- product complex (PC) for the ligand exchange NiCl$_{2}$(g) + Zn(C$_{2}$H$_{5}$)$_{2}$(g) → Ni(C$_{2}$H$_{5}$)Cl(g) + Zn(C$_{2}$H$_{5}$)Cl(g), triplet: ωB97X-D3(BJ) Ni-Cl distance (bond that the reaction breaks) 2.28 Å, Ni-Cl Mayer bond order (bond that the reaction breaks) 0.55, Zn-C distance (bond that the reaction breaks) 4.58 Å, Zn-C Mayer bond order (bond that the reaction breaks) 0.00, Ni-C distance (bond that the reaction forms) 1.94 Å, Ni-C Mayer bond order (bond that the reaction forms) 1.01
- pre-reaction complex of the gas-phase ligand exchange NiHCl + AlH$_{3}$ → NiH$_{2}$ + AlH$_{2}$Cl, triplet: ωB97X-D3(BJ) Ni-Cl distance (bond that the reaction breaks) 2.11 Å, Ni-Cl Mayer bond order (bond that the reaction breaks) 1.04, Al-H distance (bond that the reaction breaks) 1.76 Å, Al-H Mayer bond order (bond that the reaction breaks) 0.46, Ni-H distance (bond that the reaction forms) 1.65 Å, Ni-H Mayer bond order (bond that the reaction forms) 0.50